Formula	Symmetry	System	Functional	Result
ZrTaSi	I4/mmm, no. 139	-	DFT (PBEsol)	lowest zone-center optical phonon frequency (negative if imaginary) 137.5 1/cm; phonon contribution to the basal-plane electrical resistivity at room temperature 15.27 uOhm cm; phonon-limited resistivity along the c axis at room temperature 25.85 uOhm cm; electron-phonon coupling constant λ 0.311; electron mean free path (EMFP) at room temperature 9.360 nm
CdIn2GeSbAs3	Cm	+1.5% uniaxial strain along [010]	SevenNet-l3i5 (machine-learned potential)	lowest zone-center optical phonon frequency (negative if imaginary) 47.10 1/cm
K$_3$ZnF$_6$	P$\bar{1}$, no. 2	+3% biaxial strain in (001), no Poisson relaxation	DFT (PBEsol)	lowest zone-center optical phonon frequency (negative if imaginary) 39.55 1/cm
Ag$_2$NaLiZn$_2$Se$_4$	C222, no. 21	-	DFT (PBEsol)	lowest zone-center optical phonon frequency (negative if imaginary) -30.40 1/cm
Sr$_2$TiRuO$_6$	I4/m, no. 87	P = 5 GPa	DFT (r2SCAN)	lowest zone-center optical phonon frequency (negative if imaginary) 33.27 1/cm
Ga2AlPN2	P3m1	-	DFT (PBEsol)	lowest zone-center optical phonon frequency (negative if imaginary) 94.67 1/cm
VPSe	Immm, no. 71	-	DFT (PBEsol)	lowest zone-center optical phonon frequency (negative if imaginary) 148.4 1/cm
Sr$_3$Hf$_3$Sb$_2$P$_4$	P$\bar{1}$, no. 2	keeping the Ba$_3$Hf$_3$Sb$_2$P$_4$ lattice	DFT (r2SCAN)	lowest zone-center optical phonon frequency (negative if imaginary) 54.17 1/cm